Simulation summary

HSE06 on r2SCAN geometries run on amorphous InGaZnO_x (In/Ga/Zn molar ratio 1/2/1), O atom (bonded to 1 In and 2 Ga; 3.59 Å from the defect) at an O vacancy holding one H (charge +1; as H on metal; the missing O was bonded to 1 Ga and 3 Zn; nearest metals Zn at 1.7 Å, Zn at 1.9 Å, Zn at 2.1 Å, Ga at 2.7 Å and In at 3.5 Å) (remark: such values missed their lab check; a learned potential made the glass) finished: ¹⁷O quadrupole coupling C_Q (eQV_zz/h) = 5.32 MHz
HSE06 on r2SCAN+rVV10 geometries run on polar orthorhombic (Pca21) ZrO₂ with Ca on 3.12% of the cation sites and compensating vacancies on 1.56% of the O sites, (001) film at 0% biaxial strain, one quasi-random Zr31CaO63 cell, uniform polarization reversal through the tetragonal structure (remark: not checked against measurements) finished: polarisation switching barrier = 31.5 meV per formula unit
transition-state theory on r2SCAN+rVV10 run on bare Ru(0001) surface, reaction Hf(NMe2)4 → C8H23HfN4* + H* (by C-H scission; Hf(NMe2)4 = tetrakis(dimethylamido)hafnium) at a full inhibitor layer of pivalic acid (bound by tBuCOOH → C5H9O2* + ½ H2; 3.8 per nm²), less one molecule per cell,, 1.57 nm² cell, gas at 10 Pa (remark: not checked against measurements; the inhibitors move aside, over an unknown barrier; with estimated vibrations) finished: Arrhenius activation energy for reaction from the adsorbed state (250 °C) = 0.60 eV, log₁₀ of the Arrhenius prefactor for the surface reaction starting from the adsorbed state, in s⁻¹, at 250 °C = 8.6, log10(k/s⁻¹) from the adsorbed state at 250 °C = 2.8, log k_b (base 10, backward reaction, s⁻¹) at 250 °C = 8.1, base-10 logarithm of the reactive sticking coefficient, 250 °C = -5.9
DFT (r2SCAN) run on amorphous InGaZnO4 (cooled at 3 K/ps), Zn atom (bonded to 4 O at 1.91 to 1.98 Å), defect-free, quenched sample 3 (remark: such values missed their lab check; a learned potential made the glass) finished: ⁶⁷Zn NMR quadrupolar coupling parameter C_Q = -17.2 MHz, electric field gradient asymmetry parameter = 0.82